Simulation summary

## HfTi2In (space group P4/mmm)
DFT-r2SCAN results
volume: 19.1 Å³ per atom

## tellurium trioxide (TeO3) (space group R-3c), under an applied pressure of 6 GPa
DFT-r2SCAN results
remark: without LO-TO splitting
ω_max(Γ): 883 1/cm

## germanium (Ge)
PET-MAD-S 1.6 (machine-learned potential) results
average lattice thermal conductivity at 300 K: 47.52 W/mK
isotropic average of the lattice thermal conductivity tensor at 300 K in the absence of isotopic disorder: 52.28 W/mK
experimental value: thermal conductivity = 60 W/(m K) (bulk)

## TiNb2CN2 (space group P3m1)
r2SCAN+rVV10 results
spin polarisation near the Fermi level: 18.96 %
highest spin magnetic moment among all atomic sites: 0.374 Bohr magnetons

## MgSnPAs (space group Cc)
DFT-PBEsol results
remark: doubtful
low-frequency dielectric constant: 13.2

## NaAgZnS2 (space group P3m1)
DFT-HSE06 results
ΔHf: -0.72 eV atom⁻¹

## Sc2GeSi2 (space group P4/mbm)
DFT (LDA) results
ΔHf: -0.68 eV atom⁻¹

## Pt2Ge3S2Se3 (space group R3m), under an applied pressure of 0.5 GPa
PET-OMat-S (machine-learned potential) results
remark: without LO-TO splitting
ω_max(Γ): 224 1/cm

## CaZnO2 (space group P-4m2)
r2SCAN-L results
calculated band-gap energy: 1.39 eV

## NbV2Rh3 (space group P4/mmm)
SCAN results
volume: 14.0 Å³ per atom

## LiYAuGa (space group F-43m)
DFT-HSE06 results
Voigt-Reuss-Hill Poisson ratio ν_VRH: 0.435
vL (polycrystal): 3.170 km/s
isotropic aggregate VS: 1.076 km/s
Debye temperature ΘD from the average sound velocity: 134.9 K

## Cd2HgZnSTe3 (space group Amm2)
DFT-HSE06 results
ΔHf: -0.51 eV atom⁻¹